Calculated properties

rutile TiO2 with 1 Ti replaced by La and 1 interstitial lithium in a supercell of 16 formula units, lowest arrangement found, stress-free, space group P1, the ideal rutile cell's axes a ≤ b, single domain at 0 K and fixed strain / DFT (PBEsol) (remark: the same calculation in r2SCAN+rVV10 missed its lab check; the rutile cell is partly reconstructed; the rutile cell can't hold a distortion that may lower it; the cell is polar, so this may be a frozen ferroelectric's response; undoped rutile TiO2 comes out much too soft) / dielectric constant along c between fields of ±1 MV/cm 213 / field-induced polarization at 1 MV/cm along c (stiffer field polarity) 17.59 μC cm⁻² / volumetric energy density stored at a c-axis bias of 1 MV/cm of the stiffer polarity 8.38 J/cm³ / induced polarization at 1 MV/cm in the softer direction along the c axis 20.04 μC cm⁻² / volumetric energy density stored on charging to 1 MV/cm along c with the softer bias polarity 9.45 J/cm³
yttrium-doped Hf0.25Zr0.75O2 in the polar Pca2_1 phase, Y on 12.5% of cation sites with compensating V_O on 3.12% of O sites, stress-free, one quasi-random Zr21Hf7Y4O62 cell / r²SCAN+rVV10 (remark: a more distorted form of the stress-free polar phase is lower) / effective coordination number around Y 6.5
BPSG (Si28B6P4O75 model, Si:B:P = 14:3:2), reaction P-O + HBr → P-Br + H-O of one molecule with one P-O bond, at one 1.56 Å bond picked as typical, with the attacked P bonded to 4 O, and the leaving O to 1 P and 1 Si at an angle of 143° to the bond, at the transition state / r²SCAN+rVV10 (remark: the glass is a bond-switching model) / r(P_attacked–O_leaving) 1.97 angstrom / internuclear distance r between the attacked phosphorus and the bromine of the attacking molecule 2.56 angstrom / Br(molecule)–H(transferred) distance 2.04 angstrom / internuclear distance r from the migrating H to the leaving-group O 1.01 angstrom
AlMe2(OiPr) adsorbed on Si(111), with one Cl on each top Si atom, coverage 0.87 per nm², reacted: split into AlC4H10OCl (with Cl from the surface, unbound) and CH3 (on Si), 1 Al-C bond opened / HSE06-D3//r²SCAN+rVV10 (remark: not checked against measurements; counts from the monomer, though the vapour can be largely dimers; other products may be lower) / reactive adsorption energy from the gas (negative if exothermic) -1.52 eV
magnesium zinc oxide MgZnO2 (Pmc21, no. 26), sulfur replacing oxygen (SO), an ordered alloy, on the 2a site with 2 Mg + 2 Zn neighbours at a mean 1.98 Å / DFT (r2SCAN) / nearest-neighbour S–O distance, charge state +2 1.75 angstrom / displacement of S from the lattice site in charge state +2 0.44 angstrom / nearest-neighbour S–Zn distance, charge state +1 2.26 angstrom / displacement of S from the lattice site in charge state +1 0.10 angstrom
SiH4 adsorbed on silicon-terminated CoSi2(111) with a precoverage of 4.0 cyclopentadienyl per nm², 1.49 nm² cell / optB88-vdW//rev-vdW-DF2 (remark: the same calculation in rev-vdW-DF2 missed its lab check on clean surfaces; the layer has a lower arrangement that the search missed) / binding energy to the surface (negative if bound) -0.35 eV
protonolysis reaction SiF3OH(g) + H2O(g) → SiF2(OH)2(g) + HF(g) / transition-state theory with Eckart tunneling on ωB97M-V//ωB97X-D3(BJ) (remark: this method missed its lab check on rates) / log₁₀ of the second-order rate constant (cm³ molecule⁻¹ s⁻¹) in the infinite-pressure limit at 100 °C -26.9 / log₁₀ of the second-order rate constant (cm³ molecule⁻¹ s⁻¹) in the infinite-pressure limit at 200 °C -24.3 / log₁₀ of the second-order rate constant (cm³ molecule⁻¹ s⁻¹) in the infinite-pressure limit at 300 °C -22.5 / log₁₀ of the second-order rate constant (cm³ molecule⁻¹ s⁻¹) in the infinite-pressure limit at 400 °C -21.2
diffusion of the pair of substitutional Mn and a vacancy on Ru sites along the Σ3 (112)[1-10] symmetric tilt grain boundary in CsCl-type RuAl / DFT (PBEsol) (remark: not checked against measurements) / segregation energy of the defect from the RuAl lattice interior (negative = trapped at the boundary) -0.29 eV
zirconium silicate (I41/amd, no. 141), lanthanum replacing zirconium (LaZr), net spin 2 μB at charge +1 and 1 μB at charge 0 / DD-r²SCAN (remark: the carrier changes its orbital on the way; from an extrapolated curve; such barriers missed their lab check, and real ones can be far lower) / classical hole capture barrier at charge 0 from the configuration coordinate diagram 0.03 eV / nonradiative hole capture barrier in the Marcus approximation, charge state 0 before capture 0.05 eV
*SiH2 → *SiH + *H on t-MoSi2(112) (tetragonal phase, Si-terminated) / harmonic transition-state theory on RPBE//rev-vdW-DF2 / log10(k1/s⁻¹), forward step, T = 200 °C 6.2 / log10(k1/s⁻¹), forward step, T = 300 °C 7.3 / log10(k1/s⁻¹), forward step, T = 400 °C 8.1
reconstructed fluorinated monoclinic HfO2(-111) surface bearing F, after adsorption of 4.6 HF/nm², 1.31 nm² cell / r²SCAN+rVV10 (remark: a rebuilt layer, which a real surface needn't reach) / Bader charge before modification (mean), lifted surface Hf bonded to 3 added F 2.77 e / mean Bader charge of lifted surface Hf bonded to 3 F from the added atoms, after modification 2.86 e
a single Cl adatom on bare wurtzite ZnO(10-10) / transition-state theory on r²SCAN+rVV10 (remark: this method missed its lab check on barriers; may depend on the cell and k-mesh) / k_hop per path along the easiest direction (T = 25 °C) 2.6e+07 s⁻¹ / k_hop per path along the easiest direction (T = 100 °C) 3e+08 s⁻¹ / k_hop per path along the easiest direction (T = 250 °C) 4.9e+09 s⁻¹ / k_hop per path along the easiest direction (T = 400 °C) 2.3e+10 s⁻¹
near-interface H_i at the InP(001)/pseudomorphic In0.5Ga0.5As interface, 8.9 Å into the In0.5Ga0.5As from interface 1, bonded to 1 As at charge +1, bonded to 1 Ga at charge -1 / HISS (remark: one site in one model; shallow levels aren't counted) / equilibrium defect charge state across the full band gap of In0.5Ga0.5As 1 e
gaseous ZrCl3(NSi2H6), name: trichloro(disilylamido)zirconium / binary-encounter-Bethe (BEB) theory on G0W0 levels//ωB97X-D3(BJ) (remark: not checked against measurements) / Maxwellian-averaged ionization rate coefficient at an electron temperature of 2 eV 4.4e-16 m³/s / Maxwellian-averaged ionization rate coefficient at an electron temperature of 3 eV 4.4e-15 m³/s / Maxwellian-averaged ionization rate coefficient at an electron temperature of 5 eV 3.3e-14 m³/s / Maxwellian-averaged ionization rate coefficient at an electron temperature of 10 eV 1.8e-13 m³/s
gaseous AsCl2(NiPr2), name: dichloro(diisopropylamino)arsine / G0W0@ωB97X-D3(BJ)//ωB97X-D3(BJ) / vertical ionization energy from occupied level 1 (counted from the HOMO, degenerate levels as one) 8.8 eV / vertical ionization energy from occupied level 2 (counted from the HOMO, degenerate levels as one) 10.0 eV / vertical ionization energy from occupied level 3 (counted from the HOMO, degenerate levels as one) 10.9 eV / vertical ionization energy from occupied level 4 (counted from the HOMO, degenerate levels as one) 11.5 eV / vertical ionization energy from occupied level 5 (counted from the HOMO, degenerate levels as one) 11.5 eV / vertical ionization energy from occupied level 6 (counted from the HOMO, degenerate levels as one) 11.8 eV
[Ru(C2O4)2(OH)(H2O)]2- in aqueous media, octahedral, doublet, ligand bound by 4 carboxyl O; ligand, in any protonation state: oxalate / ωB97M-V/SMD//B3LYP-D4 with 12 explicit outer waters / total intrinsic atomic orbital (IAO) charge on the outer waters -0.38 e
a-InGaZnO4 functionalized with OH at 6.9 groups/nm², C atom (in C6H16N2Zr; bonded to 2 H, N and C; one of 2 alike) of the adsorbed product of the step O-H* + O-Zr(NEtMe)3* → (O)2Zr(NEtMe)2* + HNEtMe (earlier: Zr(NEtMe)4 binds at O-H and loses NEtMe as HNEtMe), coverage 0.86 per nm² / HSE06 ΔSCF on r²SCAN+rVV10 geometries (remark: its lab check passed, but had no case like this; one small patch, and a learned potential made the glass; the surface is metastable, as it has a lower form; the product may have lower forms) / C 1s binding energy (referenced to the vacuum level of the adsorbate-free surface, calibrated to one measured line) 290.34 eV
theta-alumina, magnesium-magnesium pair (MgAl–MgAl), in its lowest form at each charge / hybrid DFT (HSE06) (remark: the pair may not be bound; the supercell may bias an open shell's anisotropy; not checked against measurements) / formation energy relative to the unstrained crystal at -1.5% hydrostatic volume strain, charge -1, Fermi energy at the valence band edge 225 meV / formation energy relative to the unstrained crystal at +1.5% hydrostatic volume strain, charge -1, Fermi energy at the valence band edge -227 meV / strain-induced shift in formation energy under -2% in-plane biaxial strain on (001), q = -1, EF = E_VBM 492 meV / strain-induced shift in formation energy under +2% in-plane biaxial strain on (001), q = -1, EF = E_VBM -528 meV / formation energy change ΔE_form at the VBM for defect charge -1 (uniaxial stress ∥ [100], -1% strain) 49 meV / formation energy change ΔE_form at the VBM for defect charge -1 (uniaxial stress ∥ [100], +1% strain) -51 meV
substitutional hydrogen on an oxygen site, H_O, in amorphous indium gallium tin oxide (In:Ga:Sn = 4:1:1), mean over sites, Fermi level at the conduction band minimum, against ½O2 and ½H2 / HSE06 (relaxed in HSE06) (remark: a learned potential made the glass; not checked against measurements) / charged-state formation energy (q = +1) 2.80 eV
4H-SiC(000-1) with one H per top C atom, after an uptake of 6.1 H nm⁻², reaction 1/2 H2(g) → H(surface), 0.98 nm² cell / RPA@PBEsol//r²SCAN+rVV10 (remark: r2SCAN+rVV10 missed its lab check on metals; a rebuilt layer, which a real surface needn't reach; on the hexagonally stacked one of this polytype's two terraces) / average reaction energy from zero to this coverage 0.13 eV
wurtzite gallium nitride, zinc-scandium pair (ZnGa–ScGa), charge 0, spin 1/2, about Cs symmetry, nucleus: Ga with 4 N at 1.93 to 1.96 Å, 1.95 Å from the atom with the most spin / hybrid DFT (HSE06) (remark: the isotropic part lacks core polarization) / ⁶⁹Ga isotropic hyperfine coupling -85.6 MHz / axial hyperfine coupling constant b of ⁶⁹Ga (with A∥ = a + 2b) 1.00 MHz
I41/amd TiO2 (anatase) as a freestanding (101) slab 6 cation layers thick, 2×1 cell, bare, doped with 1 Ca for Ti and 1 O vacancy per 39 Å² cell, dopants in the outermost cation layer / PBEsol on r²SCAN+rVV10 geometries (remark: the same calculation in r2SCAN+rVV10 missed its lab check) / Ca segregation energy relative to the film centre, negative when favourable -0.960 eV per Ca
aqueous-phase oxidation of Ge(SiH3)2(OH)-SiH3 (a cluster representing SiGe) at the Ge-Si bond by the ClO⁻ ion, 3 further explicit waters, etchant at 1 mol/L, multistep oxidation / ωB97M-V/C-PCM//B3LYP-D4 (remark: this method missed its lab check) / G_rel of the reactant complex (RC) at 25 °C, with the infinitely separated reactants set to zero 20.9 kJ mol⁻¹ / G_rel of the 1st TS (forming Si–O bond, 25 °C, zero at separated reactants) 33.0 kJ mol⁻¹ / free energy of the intermediate before bond cleavage with respect to the isolated reactants at 25 °C 22.9 kJ mol⁻¹ / Gibbs energy of the second transition state relative to the separated reactants (Ge-O forms, Ge-Si breaks and O-Cl breaks, 25 °C) 31.9 kJ/mol / ΔGPC relative to isolated reactants (T = 25 °C) -409.6 kJ mol⁻¹
Ga-Zn-O in the amorphous phase (Ga:Zn at. ratio 1:1), O atom (bonded to 1 Ga and 3 Zn; 3.66 Å from the defect) at interstitial H (charge +1; as a hydroxyl; nearest metals Ga at 2.4 Å, Zn at 2.4 Å, Ga at 2.7 Å, Ga at 2.7 Å and Zn at 2.9 Å) / HSE06 on r²SCAN geometries (remark: such values missed their lab check; a learned potential made the glass; includes a lasting rearrangement of the glass) / ¹⁷O QCC (C_Q) 2.65 MHz